Computed values

According to r2SCAN+U, Mn3O4 (I41/amd) has a phonon contribution to the Helmholtz free energy (T = 50 K) of 66 meV/atom, a phonon contribution to the Helmholtz free energy (T = 100 K) of 65 meV/atom, a phonon contribution to the Helmholtz free energy (T = 200 K) of 57 meV/atom, a phonon contribution to the Helmholtz free energy (T = 298 K) of 42 meV/atom, a phonon contribution to the Helmholtz free energy (T = 600 K) of -41 meV/atom and a phonon contribution to the Helmholtz free energy (T = 1000 K) of -207 meV/atom.
At the r²SCAN level, orthorhombic SrAl2(PO4)2F2 (P2_12_12_1, orthorhombic) shows a phonon contribution to the Helmholtz free energy (T = 50 K) of 92 meV/atom, a phonon contribution to the Helmholtz free energy (T = 100 K) of 91 meV/atom, a phonon contribution to the Helmholtz free energy (T = 200 K) of 85 meV/atom, a phonon contribution to the Helmholtz free energy (T = 298 K) of 73 meV/atom, a phonon contribution to the Helmholtz free energy (T = 600 K) of 4 meV/atom and a phonon contribution to the Helmholtz free energy (T = 1000 K) of -138 meV/atom.
At the r2SCAN+U level, tetragonal CaFeO2 (P-42_1m, tetragonal) shows a phonon contribution to the Helmholtz free energy (T = 50 K) of 55 meV/atom, a phonon contribution to the Helmholtz free energy (T = 100 K) of 54 meV/atom, a phonon contribution to the Helmholtz free energy (T = 200 K) of 44 meV/atom, a phonon contribution to the Helmholtz free energy (T = 298 K) of 26 meV/atom, a phonon contribution to the Helmholtz free energy (T = 600 K) of -68 meV/atom and a phonon contribution to the Helmholtz free energy (T = 1000 K) of -250 meV/atom.
At the r²SCAN level, Li2GeF6 (P321) shows a phonon contribution to the Helmholtz free energy (T = 50 K) of 62 meV/atom, a phonon contribution to the Helmholtz free energy (T = 100 K) of 60 meV/atom, a phonon contribution to the Helmholtz free energy (T = 200 K) of 51 meV/atom, a phonon contribution to the Helmholtz free energy (T = 298 K) of 34 meV/atom, a phonon contribution to the Helmholtz free energy (T = 600 K) of -54 meV/atom and a phonon contribution to the Helmholtz free energy (T = 1000 K) of -228 meV/atom.